Computed values

Compound  Symmetry  Method  Result
FeAlO3  R3c  r2SCAN  maximum altermagnetic splitting ΔE_max 0.18 eV; energy of the lowest non-altermagnetic order relative to the lowest altermagnetic order 66.6 meV per magnetic atom
Mn2MoO5  I41/amd  r²SCAN+U  maximum altermagnetic splitting ΔE_max 0.18 eV; average altermagnetic spin splitting 0.043 eV; energy of the lowest non-altermagnetic order relative to the lowest altermagnetic order 2.0 meV per magnetic atom
PbFe2TeO6  Cmc21  r²SCAN+U  maximum altermagnetic splitting ΔE_max 0.20 eV; average altermagnetic spin splitting 0.044 eV; energy of the lowest non-altermagnetic order relative to the lowest altermagnetic order 1.7 meV per magnetic atom